DFT results

Calculations on the orthorhombic ordered W₀.₅Mo₀.₅Se₂(010) surface [Cmm2] (terminated by 2 Se over WMo, from the bulk band edges) with r²SCAN+rVV10 yield an electron affinity of 4.1 eV.

Calculations on the (010) surface of Ba2FeO4 [P21/c] (ending in BaO over BaO, from the bulk band edges) with r²SCAN+U yield an electron affinity of 2.6 eV.

With HSE, we obtain for the triclinic Ge₂O₃F₂(110) surface [P1̄] (terminated by half a layer of F over GeF, from the bulk band edges) an electron affinity of 5.3 eV.

With HSE, we obtain for the (152) surface of Mg2CdZn2Se5 [Imm2] (ending in Mg2CdZn2Se5 over Mg2CdZn2Se5, from the bulk band edges) an electron affinity of 3.9 eV.

With r²SCAN, we obtain for the cubic zinc dioxide(110) surface (terminated by O over Zn₂O₂, from the bulk band edges) an electron affinity of 3.0 eV.

Calculations on the trigonal SrMn₂Sb₂(101̄1) surface [P3̄m1] (terminated by Mn over Sb, from the bulk band edges) with r²SCAN+rVV10 yield an electron affinity of 3.2 eV.

With r²SCAN, we obtain for the (210) surface of Ca6HfO8 [Fm-3m] (ending in O over 2 Ca (out of Ca2HfO2) and O, from the bulk band edges) an electron affinity of 0.1 eV.

With HSE, we obtain for the monoclinic SnMoF₅(010) surface [C2/c] (terminated by Sn over 2 F, F, 2 F and 2 Mo, from the bulk band edges) an electron affinity of 1.2 eV.

With r²SCAN+U, we obtain for the (10-1) surface of Ca2MnWO6 [P21/c] (ending in O over O, O and Ca, from the bulk band edges) an electron affinity of 3.2 eV.

Calculations on the rhombohedral Sb₂Se₂S(0001) surface [R3̄m] (terminated by Se over Sb, from the bulk band edges) with r²SCAN+rVV10 yield an electron affinity of 5.0 eV.

With r²SCAN+rVV10, we obtain for the monoclinic Na₃HoCl₆(001) surface [P2₁/c] (terminated by NaCl over Cl, from the bulk band edges) (remark: 4f levels left out) an electron affinity of 1.6 eV.

Calculations on the monoclinic Zn₂Ni₃O₈(110) surface [C2/m] (terminated by O over O and Zn, from the bulk band edges) with r²SCAN+U yield an electron affinity of 6.2 eV.

With HSE, we obtain for the monoclinic ordered Hf₀.₅Zr₀.₅O₂(100) surface [P2₁/c] (terminated by O over Hf, from the bulk band edges) an electron affinity of 2.3 eV.

Calculations on the monoclinic BaMg₂Si₂O₇(001) surface [C2/c] (terminated by MgO over O, from the bulk band edges) with r²SCAN yield an electron affinity of 0.9 eV.

Calculations on the monoclinic Li₅TaO₅(001) surface [C2/m] (terminated by half a layer of Li over Li and O, from the bulk band edges) with HSE yield an electron affinity of -0.2 eV.

Calculations on the orthorhombic bismuth chromite(001) surface (terminated by 2 O over O, from the bulk band edges) with HSE yield an electron affinity of 1.8 eV.

With HSE, we obtain for the cubic ordered Hg₀.₇₅Zn₀.₂₅S(100) surface [P4̄3m] (terminated by half a layer of Hg over 2 S, from the bulk band edges) an electron affinity of 4.9 eV.

With HSE, we obtain for the rhombohedral Ba₂CaSi₂O₆(011̄5) surface [R3̄m] (terminated by BaO over SiO₂, from the bulk band edges) an electron affinity of 1.0 eV.

Calculations on the (100) surface of cubic SrZrO3 [Pm-3m] (ending in SrO over ZrO2, from the bulk band edges) with HSE yield an electron affinity of 0.6 eV.

Calculations on the (010) surface of Co2(TeO3)F2 [Pnma] (ending in half a plane of TeO over O, from the bulk band edges) with r²SCAN+U yield an electron affinity of 2.3 eV.

Calculations on the rhombohedral NiPdO₃(0001) surface [R3̄] (terminated by Ni over 3 O, from the bulk band edges) with r²SCAN+U yield an electron affinity of 4.2 eV.

With HSE, we obtain for the zircon scandium orthovanadate(100) surface (terminated by O over ScVO₂, from the bulk band edges) an electron affinity of 4.8 eV.

Calculations on the monoclinic CuAlSeS(111̄) surface [Cc] (terminated by Cu over S, from the bulk band edges) with r²SCAN yield an electron affinity of 3.4 eV.

Calculations on the orthorhombic CsLa₂CuSe₄(100) surface [Cmcm] (terminated by CsLa₂CuSe₄ over CsLa₂CuSe₄, from the bulk band edges) with r²SCAN+rVV10 yield an electron affinity of 3.1 eV.

Calculations on the (100) surface of CaGe2O5 [Pbam] (ending in 2 O over Ca, from the bulk band edges) with r²SCAN yield an electron affinity of 3.6 eV.

Calculations on the monoclinic manganese disulfate(110) surface [C2/m] (terminated by O over O and S, from the bulk band edges) with r²SCAN+U+rVV10 yield an electron affinity of 7.2 eV.

Calculations on the trigonal strontium magnesium tantalate(101̄0) surface [P3̄m1] (terminated by half a layer of SrMgO over 2 O, from the bulk band edges) with r²SCAN yield an electron affinity of 1.2 eV.

Calculations on the orthorhombic cesium tetrathiotungstate(101) surface [Pnma] (terminated by Cs over 2 S and S, from the bulk band edges) with r²SCAN+rVV10 yield an electron affinity of 2.8 eV.

Calculations on the cubic Ba₂TaMoO₆(100) surface [Fm3̄m] (terminated by Ba₂O₂ over TaMoO₄, from the bulk band edges) with r²SCAN+U yield an electron affinity of 0.3 eV.

Calculations on the monoclinic KC₆HO₄Cl₂·2H₂O(101̄) surface [P2₁/c] (terminated by H over O (out of CO), H (out of CHO₂), KHO (out of KHOCl), Cl (out of KHOCl), H, CO, CHO₂, CH₂OCl, C, C₂O, C₂O, C, CH₂OCl, CO₂ (out of CHO₂), C (out of CO) and KHOCl, from the bulk band edges) with r²SCAN+rVV10 yield an electron affinity of 4.3 eV.

Calculations on the (010) surface of LiSrP3O9 [P-1] (ending in O over O, O and P, from the bulk band edges) with r²SCAN yield an electron affinity of 2.2 eV.

Calculations on the (110) surface of RbY3F10 [Fm-3m] (ending in F (out of 5 F) over 2 F, 2 Y, 4 F (out of 5 F) and Rb2Y2F6, from the bulk band edges) with r²SCAN yield an electron affinity of 0.2 eV.